| Formula | System | Method | Remark | Energy of adsorption of the unreacted species (exothermic taken as negative) [eV] | Reaction energy from separated reactants to separated products [eV] | Reaction energy ΔE$_{r}$ before product desorption, referenced to the separated reactants [eV] | Energy of desorption of the volatile reaction product [eV] |
|---|---|---|---|---|---|---|---|
| α-cristobalite SiO2(101) with 4.9 single silanols per nm² | reaction O-H* + SiMe2Cl2 → O-SiMe2Cl* + HCl (first ligand exchange), 1.63 nm² cell | HSE06-D3(BJ)//r2SCAN+rVV10 with a ωB97M-V cluster correction | not checked against measurements | -0.63 | -0.49 | -0.70 | 0.21 |